Simulation summary

Formula, Symmetry, Method, Atomic volume [Å³/atom]
HgZn₂In₄Se₉, No. 1, r2SCAN+rVV10, 27
V₃GaC₂, No. 194, r2SCAN, 11